Computed values

Compound & System & Method & Remark & E$_{pen}$ through the adlayer (relative to the gas phase) [eV] \\
\hline
H$_{2}$ adsorbed on Ru/Si-terminated CsCl-type RuSi(110) precovered with 15.4 F per nm² & A = 0.97 nm² & optB88-vdW//rev-vdW-DF2 & the layer has a lower arrangement that the search missed; the search may have missed a lower arrangement of the layer; may include a further rebuilding of the surface; the layer is metastable; a rough estimate, and no saddle & 1.04 \\
Si3H8 adsorbed on Si-terminated NbSi2(10-12) precovered with 6.5 Br per nm² & 1.53 nm² cell & RPBE//rev-vdW-DF2 & a rough estimate, and no saddle & 1.75 \\